optB88-vdW//rev-vdW-DF2 predicts that the reaction CH3CH2CH2CH3* → CH3CH2CH2CH2* + H* on Ru(10-15) (remark: not checked against measurements) has a reaction energy relative to isolated adsorbed species, without coadsorbate interactions of -0.24 eV. rev-vdW-DF2//r²SCAN+rVV10 gives the reaction Si(nPr)(OMe)3 → Si(nPr)(OMe)2* + OMe* (Si(nPr)(OMe)3 = trimethoxy(propyl)silane) on model native oxide of Cu: Cu2O(100), bridging OH coverage 5.6 per nm² (1.43 nm² cell) (remark: not checked against measurements; a product has no bond to the surface, and might desorb) a reaction energy from the separated reactants to the adsorbed products, with the surface annealed of -1.02 eV. rev-vdW-DF2 on r²SCAN+rVV10 geometries gives the reaction Si-N + H2O → Si-OH + H-N of one molecule with one Si-N bond in hydrogenated amorphous silicon carbon nitride (SiCN:H) with 21 at.% H (model composition Si46N32C26H28) (at one 1.84 Å bond picked for a low transition state, with the attacked Si bonded to 1 N and 3 C, and the leaving N to 3 Si at angles of 84° and 132° to the bond) (remark: the same calculation in r2SCAN+rVV10 missed its lab check on reaction energies; the glass is a bond-switching model; this glass's gap and easiest reactions may be those of defects) an E(product) − E(empty glass) − E(free molecule) of -1.50 eV. rev-vdW-DF2 on r²SCAN+rVV10 geometries predicts that the reaction B-O + H2O → B-OH + H-O of one molecule with one B-O bond in borophosphosilicate glass with three B and two P to 14 Si (modelled as Si28B6P4O75) (at one 1.38 Å bond picked as typical, with the attacked B bonded to 3 O, and the leaving O to 1 B and 1 P at an angle of 142° to the bond) (remark: the same calculation in r2SCAN+rVV10 missed its lab check on reaction energies; the glass is a bond-switching model) has an E(product) − E(empty glass) − E(free molecule) of -0.25 eV. optB88-vdW//r²SCAN+rVV10 predicts that the reaction O-H* + MoCp2H2 → O-MoH2(C5H5)* + CpH (MoCp2H2 = bis(cyclopentadienyl)dihydridomolybdenum) on amorphous WO3 with 4.1 × 10¹⁴ OH/cm² (model of W native oxide) (1.46 nm² cell) (remark: not checked against measurements; one patch of a glass that a learned potential made) has a reaction energy to the adsorbed products, relative to the separated reactants of -0.94 eV, a reaction energy from the separated reactants to the separated products of 0.33 eV and a ΔE_des (gaseous product) of 1.27 eV. optB88-vdW//r²SCAN+rVV10 predicts that the reaction O-[C3H9Si]* + RuCp2 → O-Ru(C5H5)* + [C3H9Si]C5H5 (RuCp2 = bis(cyclopentadienyl)ruthenium) at a full inhibitor layer of (dimethylamino)trimethylsilane (bound by SiMe3(NMe2) + H* → SiC3H9* + C2H7N; 2.8 per nm²) on amorphous SiO2 film surface with an areal OH density of 4.1/nm² (1.45 nm² cell) (remark: not checked against measurements; one patch of a glass that a learned potential made; the slab has a lower form) has a reaction energy to the adsorbed products, relative to the separated reactants of 2.06 eV and a reaction energy from the separated reactants to the separated products of 3.56 eV. rev-vdW-DF2 gives the surface reaction HCOO_ads → CO2_ads + H_ads on Rh(111) with 6.0 × 10¹⁴ cm⁻² of preadsorbed CO (1.01 nm² cell) (remark: not checked against measurements) a reaction energy relative to isolated adsorbed species, without coadsorbate interactions of 0.07 eV. r²SCAN on r²SCAN+rVV10 geometries gives the reaction Zn-O + H2O → Zn-OH + H-O of one molecule with one Zn-O bond in amorphous InGaZnO4 (at one 2.05 Å bond picked for a low transition state, with the attacked Zn bonded to 4 O, and the leaving O to 2 Ga and 2 Zn at angles of 99°, 113° and 126° to the bond) (remark: the same calculation in r2SCAN+rVV10 missed its lab check on reaction energies; a learned potential made the glass; other bonds change too; the search is unsure in glasses with a metal) an E(product) − E(empty glass) − E(free molecule) of -0.17 eV. r²SCAN+rVV10 predicts that the reaction [C5H13O2Si]* + Mo(CO)6 → [C5H13O2Si]Mo(CO)5* + CO at a full inhibitor layer of trimethoxy(propyl)silane (bound by Si(nPr)(OMe)3 → SiC5H13O2* + CH2O* + ½ H2; 2.0 per nm²) on bare W(110) surface (1.48 nm² cell) (remark: not checked against measurements) has a reaction energy to the adsorbed products, relative to the separated reactants of 1.02 eV. rev-vdW-DF2//r²SCAN+rVV10 gives the etch step (*Si)(*SiH)SiCl2 → the surface without it + SiCl2(g) (SiCl2 leaving; once the site has reacted with 1 HCl) on slab of Si(110) whose top-layer atoms are each capped with one H (1.25 nm² cell) (remark: r2SCAN+rVV10 missed its lab check on desorption) a reaction energy ΔE with the products at infinite separation of 1.18 eV and an E_des of the gaseous product of 0.43 eV. RPBE//rev-vdW-DF2 predicts that the elementary step AlHI* → AlI* + H* at the Al/Ni-terminated (110) surface of NiAl (remark: this method puts whole depositions too far uphill) has a reaction energy relative to isolated adsorbed species, without coadsorbate interactions of -0.15 eV. RPBE//rev-vdW-DF2 predicts that the dissociation of adsorbed CHCHO into adsorbed CHCO and H on Mo(111) (remark: not checked against measurements) has a reaction energy relative to isolated adsorbed species, without coadsorbate interactions of -0.21 eV. RPBE//rev-vdW-DF2 predicts that the reaction BHN(C(CH3)(NCH3))(CH3)* → Me-amd* + BH* on Cu(111) (Me-amd: N,N'-dimethylacetamidinate) (remark: not checked against measurements) has a reaction energy relative to isolated adsorbed species, without coadsorbate interactions of 0.97 eV. optB88-vdW//rev-vdW-DF2 predicts that the TaN(10-11) surface reaction Ta(NH)Br4* → Ta(NH)Br3* + Br* (ε phase, N-terminated slab) (remark: this method puts whole depositions too far uphill) has a reaction energy relative to isolated adsorbed species, without coadsorbate interactions of -1.03 eV. optB88-vdW//rev-vdW-DF2 predicts that scission of surface-bound CH3CH into surface-bound CH3 and CH on Ni(111) (remark: not checked against measurements) has a reaction energy relative to isolated adsorbed species, without coadsorbate interactions of -0.02 eV. RPBE//rev-vdW-DF2 gives the dissociation of adsorbed SiClOH into adsorbed OH and SiCl on the Si-terminated Mo3Si(110) surface (remark: not checked against measurements) a reaction energy relative to isolated adsorbed species, without coadsorbate interactions of 0.05 eV. r²SCAN+rVV10 predicts that the reaction H* + H* → H2(g) (recombinative desorption) at neighbouring atoms of two dimers in one row (Si-H and Si-H) on otherwise bare Si0.75Ge0.25(001)-2×1 (2.41 nm² cell) (remark: not checked against measurements; one random arrangement of the alloy) has a reaction energy with products at infinite separation of 1.81 eV, an energy change of reaction up to the adsorbed products of 1.74 eV and a desorption energy of the volatile product of 0.06 eV. rev-vdW-DF2 predicts that the elementary step AlH2I* → AlHI* + H* at the Al/Co-terminated (110) surface of CoAl (remark: this method puts whole depositions too far uphill) has a reaction energy relative to isolated adsorbed species, without coadsorbate interactions of -0.21 eV. HSE06-D3(BJ)//r²SCAN+rVV10 predicts that the etch step (*C)3SiH + OH(g) → (*C)3Si• + H2O(g) (OH• taking H) on 4H-SiC(0001):H (1 H per top Si) (0.98 nm² cell) (remark: not checked against measurements; on the hexagonally stacked one of this polytype's two terraces) has a reaction energy from separated reactants to separated products of -1.29 eV, a ΔE_rxn from isolated reactants to adsorbed products (before desorption) of -1.46 eV and an E_des of the gaseous product of 0.17 eV. optB88-vdW//r²SCAN+rVV10 gives the reaction O-[C3H9Si]* + Hf(NMe2)4 → O-Hf(NMe2)3* + [C3H9Si]NMe2 (Hf(NMe2)4 = tetrakis(dimethylamido)hafnium) at a full inhibitor layer of (dimethylamino)trimethylsilane (bound by SiMe3(NMe2) + H* → SiC3H9* + C2H7N; 3.4 per nm²) on amorphous TiO2 film surface with an areal OH density of 4.1/nm² (1.46 nm² cell) (remark: not checked against measurements; one patch of a glass that a learned potential made) a reaction energy to the adsorbed products, relative to the separated reactants of -0.51 eV and a reaction energy from the separated reactants to the separated products of -0.56 eV. r²SCAN+rVV10 predicts that the reaction Zn-O + H2O → Zn-OH + H-O of one molecule with one Zn-O bond in amorphous Zn2SiO4 (at one 1.93 Å bond picked for a low transition state, with the attacked Zn bonded to 4 O, and the leaving O to 1 Si and 2 Zn at angles of 107° and 117° to the bond) (remark: this method missed its lab check on reaction energies; a learned potential made the glass; other bonds change too; the search is unsure in glasses with a metal; the attacked bond doesn't fully break) has an E(product) − E(empty glass) − E(free molecule) of -1.02 eV. RPBE//rev-vdW-DF2 predicts that SiHCl(a) → SiCl(a) + H(a) on the Si-terminated (112) face of the tetragonal polymorph of WSi2 (remark: not checked against measurements) has a reaction energy relative to isolated adsorbed species, without coadsorbate interactions of -0.23 eV. rev-vdW-DF2//r²SCAN+rVV10 predicts that the etch step *AlBr2 + *Br → AlBr3(g) (the Al is an adatom, and takes Br from the terrace) on RuAl(110) with 4.0 Br per nm² on its terrace (1.00 nm² cell) (remark: not checked against measurements; its electronic state is in doubt; r2SCAN+rVV10's magnetism here may be an artefact) has a ΔE_rxn (to separated products) of 2.55 eV, a ΔE to the adsorbed final state, prior to desorption of 0.11 eV, an energy to desorb the gaseous product of 2.44 eV, an energy of reaction forming the adsorbed product, lowest-energy structure found of -0.08 eV and an energy to desorb the gaseous product from its lowest-energy adsorbed form found of 2.63 eV. r²SCAN+rVV10//rev-vdW-DF2 predicts that the dissociation of SiIN(C(CH3)(NCH(CH3)2))(CH(CH3)2)* into SiN(C(CH3)(NCH(CH3)2))(CH(CH3)2)* and I* on Ni-terminated δ-Ni2Si(100) (b < a < c setting) (remark: not checked against measurements; the surface itself rearranges) has a reaction energy relative to isolated adsorbed species, without coadsorbate interactions of -0.72 eV.